Computed values

compound & system & method & shortest P-P bond length [Å] & longest P-P bond length [Å] \\
\hline
gaseous P4⁻ & doublet, anion of: tetraphosphorus & ωB97X-D3(BJ) & 2.140 & 2.729 \\